First-principles data

Within PET-OMat-S (machine-learned potential), NiO [R-3m, rhombohedral] (biaxially strained by +1% in the (0001) plane) is found to have an energy relative to the unstrained cell of 1.703 meV/atom and a mean in-plane stress, positive in tension of 2.950 GPa.
Within PET-OMat-S (machine-learned potential), Pd2CoNiO4 [P2/m] (-1.5% uniaxial strain along [001]) is found to have an energy relative to the unstrained cell of 2.486 meV/atom and a uniaxial stress, positive in tension of -4.791 GPa.
Ti5C2N3 [R-3m] (-1% biaxial strain in the (0001) plane) was studied in MACE-MPA-0 (machine-learned potential), where its energy relative to the unstrained cell equals 3.317 meV/atom and its mean in-plane stress, positive in tension equals -5.471 GPa.
Within DFT-PBE, T-CuLa2O4 [I4/mmm, tetragonal] ((001) biaxial strain, ε_∥ = +3%, ε_⊥ = 0) is found to have an energy relative to the unstrained cell of 21.34 meV/atom and a mean in-plane stress, positive in tension of 7.945 GPa.